DFT results

aluminium arsenide (AlAs) / r2SCAN meta-GGA / K_0: 76 GPa [experimental value: bulk modulus = 74.4 GPa (zincblende)]
rock-salt AgBr (Fm-3m), -1% biaxial strain in the (111) plane / AM05 / E_strain: 0.234 meV/atom / mean in-plane normal stress in the tension-positive convention: -0.188 GPa